DFT results

Task: estimate the r2SCAN result for Mg on Si sites of the (131) twin boundary in the C54 polymorph of TiSi2 (1.37 solutes/nm², a < b < c setting) (remark: not checked against measurements).
Answer: segregation energy at the most favorable site relative to the corresponding bulk TiSi2 site, negative if segregating -0.70 eV